First-principles data

| compound | method | C-H bond length in the transition state (breaking bond) [Å] | modulus of the imaginary harmonic frequency of the transition structure on a rigid slab [cm-1] | Q_ads^TS (Bader, net) [e] | E_ZPE(TS) − E_ZPE(IS) [eV] |
|---|---|---|---|---|---|
| the reaction CH2CHCO* → CHCHCO* + H* on Ru(0001) | rev-vdW-DF2 | 1.56 | 804 | -0.89 | -0.12 |
| the reaction cyclo[C(CHCH2)CHCHCHCH]* → cyclo[C(CHCH)CHCHCHCH]* + H* on Rh(211) | rev-vdW-DF2 | 1.64 | 796 | -0.35 | -0.17 |
| *CH2CHCH2 → *CH2CHCH + *H over Mo(110) | rev-vdW-DF2 | 1.76 | 795 | -1.13 | -0.15 |
| the reaction C2H4* → CH2CH* + H* on Ir(211) | rev-vdW-DF2 | 1.53 | 781 | -0.13 | -0.11 |
| reaction Ni(EtCp)* → Ni(cyclo[C(CHCH3)CHCHCHCH])* + H* on Al/Ni-terminated NiAl(110) | rev-vdW-DF2 | 1.90 | 211 | -0.75 | -0.20 |